{"compound": "zinc-blende GaAs", "space_group": "F-43m", "system": "Cl on As's site, charge +1, spin 1/2, about C3v symmetry, nucleus: Cl with 3 Ga at 2.58 to 2.60 Å, part of the defect, 3.04 Å from the atom with the most spin", "method": "r2SCAN on HSE06 geometries", "remark": "this charge is never the stable one; the isotropic part lacks core polarization; in a test radical the isotropic part was over 25% off the all-electron value", "a_iso(³⁵Cl) [MHz]": 131, "anisotropic HFCC b for ³⁵Cl (A∥ = a_iso + 2b) [MHz]": 7.01}
{"compound": "4H-CSi", "system": "chlorine–hydrogen complex (Cl_C–H_i), 4H polytype, charge -1, spin 1/2, on the hexagonal site of C, about C1 symmetry, nucleus: Cl with 3 Si at 2.15 to 2.47 Å, part of the defect, 2.47 Å from the atom with the most spin", "method": "r2SCAN on HSE06 geometries", "remark": "the isotropic part lacks core polarization; in a test radical the isotropic part was over 25% off the all-electron value", "a_iso(³⁵Cl) [MHz]": 17.6, "anisotropic HFCC b for ³⁵Cl (A∥ = a_iso + 2b) [MHz]": 2.53}
{"compound": "C", "space_group": "Fd-3m", "system": "Cl on C's site, charge -2, spin 1/2, about Cs symmetry, nucleus: Cl with 3 C at 1.73 to 2.06 Å, part of the defect, 2.06 Å from the atom with the most spin", "method": "r2SCAN on HSE06 geometries", "remark": "the isotropic part lacks core polarization; in a test radical the isotropic part was over 25% off the all-electron value", "a_iso(³⁵Cl) [MHz]": 272, "anisotropic HFCC b for ³⁵Cl (A∥ = a_iso + 2b) [MHz]": 33.2}
{"compound": "diamond cubic Si", "space_group": "Fd-3m", "system": "S on Si's site next to interstitial Cl, charge 0, spin 1/2, about Cs symmetry, nucleus: Cl with 1 Si at 2.09 Å, part of the defect, 2.76 Å from the atom with the most spin", "method": "r2SCAN on HSE06 geometries", "remark": "the isotropic part lacks core polarization; in a test radical the isotropic part was over 25% off the all-electron value", "a_iso(³⁵Cl) [MHz]": 82.5, "anisotropic HFCC b for ³⁵Cl (A∥ = a_iso + 2b) [MHz]": -2.11}